Computed values

crystal  space group  functional  result
RaGd₂CoO₅  #71  HSE06  magnitude of the largest Gd magnetic moment within atomic spheres 6.88 μB; magnitude of the largest Co magnetic moment within atomic spheres 2.49 μB
CuGeO₃  #14  HSE06  magnitude of the largest Cu magnetic moment within atomic spheres 0.75 μB